Calculated properties

Within r2SCAN meta-GGA, RuCa$_{2}$H$_{6}$ [Fm$\bar{3}$m] is found to have a volume of 10 Å³/atom.